When InGa2Sb3 in I-4m2 (at 3 GPa) is calculated with DFT (r2SCAN), the cell length a is 4.356 Å, the lattice parameter c is 18.53 Å, the theoretical density is 5.850 g/cm3, the mean nearest-neighbour (NN) spacing is 2.648 Å, the minimum distance from Ga to its nearest neighbors is 2.625 Å and the longest Ga–X distance (X = first-shell neighbor) is 2.631 Å. When Zr2V3Al in R-3m is calculated with DFT (r2SCAN), the cell length a is 5.084 Å, the lattice parameter c is 13.58 Å, the theoretical density is 5.938 g/cm3 and the mean nearest-neighbour (NN) spacing is 2.718 Å. When ScRhAu2 in P4/mmm is calculated with DFT (r2SCAN), the cell length a is 3.956 Å, the lattice parameter c is 4.225 Å, the theoretical density is 13.60 g/cm3 and the mean nearest-neighbour (NN) spacing is 2.798 Å. When Ga2NSb in Pmc2_1 (at 8 GPa) is calculated with DFT (r2SCAN), the cell length a is 3.590 Å, the b-axis lattice constant is 6.433 Å, the lattice parameter c is 6.013 Å, the theoretical density is 6.582 g/cm3, the mean nearest-neighbour (NN) spacing is 2.113 Å and the minimum distance from N to its nearest neighbors is 1.940 Å. When Gd3RbTl2S6 in C2/m is calculated with DFT-PBEsol, the cell length a is 6.971 Å, the b-axis lattice constant is 12.07 Å, the lattice parameter c is 7.772 Å, the theoretical density is 6.164 g/cm3, the mean nearest-neighbour (NN) spacing is 2.858 Å and the β angle of the conventional unit cell is 107.4 degrees. When ReRh2 in Cmcm (at 5 GPa) is calculated with DFT (r2SCAN), the cell length a is 2.690 Å, the b-axis lattice constant is 14.12 Å, the lattice parameter c is 4.321 Å, the theoretical density is 15.86 g/cm3, the mean nearest-neighbour (NN) spacing is 2.650 Å and the minimum distance from Rh to its nearest neighbors is 2.634 Å. We ran DFT (r2SCAN) on Zr2CoAl8 in P4/mmm and found that its cell length a is 4.092 Å, its lattice parameter c is 10.74 Å, its theoretical density is 4.221 g/cm3 and its mean nearest-neighbour (NN) spacing is 2.670 Å. We ran DFT (r2SCAN) on ZnSiN2 in P3m1 (at 12 GPa) and found that its cell length a is 2.985 Å, its lattice parameter c is 5.137 Å, its theoretical density is 5.090 g/cm3, its mean nearest-neighbour (NN) spacing is 1.752 Å, its minimum distance from Zn to its nearest neighbors is 1.914 Å and its longest Zn–X distance (X = first-shell neighbor) is 2.033 Å. When GaAl3N3P in Amm2 (-1.5% uniaxial strain along [010]) is calculated with DFT (r2SCAN), the cell length a is 3.293 Å, the b-axis lattice constant is 6.598 Å, the lattice parameter c is 9.315 Å, the theoretical density is 3.671 g/cm3, the mean nearest-neighbour (NN) spacing is 1.980 Å and the minimum distance from P to its nearest neighbors is 2.169 Å. When NaRuF6 in P312 is calculated with hybrid DFT (HSE06), the cell length a is 5.276 Å, the lattice parameter c is 5.007 Å, the theoretical density is 3.275 g/cm3 and the mean nearest-neighbour (NN) spacing is 1.917 Å. When SiS2 in Pna21 (-0.75% biaxial strain in the (001) plane) is calculated with hybrid DFT (HSE06), the cell length a is 5.850 Å, the b-axis lattice constant is 7.818 Å, the lattice parameter c is 5.808 Å, the theoretical density is 2.306 g/cm3, the mean nearest-neighbour (NN) spacing is 2.125 Å and the minimum distance from S to its nearest neighbors is 2.124 Å. Measurements on unstrained SiS2 (Ibam) find a density of 2020 kg/m³ (298 K). When Cs2KRbTe2 in P-4m2 is calculated with DFT (r2SCAN), the cell length a is 6.157 Å, the lattice parameter c is 8.705 Å, the theoretical density is 3.249 g/cm3 and the mean nearest-neighbour (NN) spacing is 3.763 Å. When In3NAs2 in P3m1 is calculated with DFT-PBEsol, the cell length a is 4.026 Å, the lattice parameter c is 10.08 Å, the theoretical density is 5.965 g/cm3, the mean nearest-neighbour (NN) spacing is 2.397 Å, the minimum distance from As to its nearest neighbors is 2.559 Å and the longest As–X distance (X = first-shell neighbor) is 2.644 Å. We ran DFT (r2SCAN) on In3Ga3As4Sb2 in P3m1 and found that its cell length a is 4.273 Å, its lattice parameter c is 21.03 Å, its theoretical density is 5.476 g/cm3 and its mean nearest-neighbour (NN) spacing is 2.572 Å. When Ca2SnS4 in Pbam is calculated with hybrid DFT (HSE06), the cell length a is 7.073 Å, the b-axis lattice constant is 11.44 Å, the lattice parameter c is 3.944 Å, the theoretical density is 3.403 g/cm3, the mean nearest-neighbour (NN) spacing is 2.619 Å and the mean nearest-neighbour (NN) distance of sulfur for a coordination number of 5 is 2.813 Å. In the lab, Ca2SnS4 (orthorhombic, Pnma) shows a density of 2.9256 g/cm³ (calculated from X-ray cell). When ordered Sn0.25Si0.75 in C2/m is calculated with DFT (r2SCAN), the cell length a is 13.41 Å, the b-axis lattice constant is 4.045 Å, the lattice parameter c is 7.003 Å, the theoretical density is 3.598 g/cm3, the mean nearest-neighbour (NN) spacing is 2.411 Å and the β angle of the conventional unit cell is 99.59 degrees.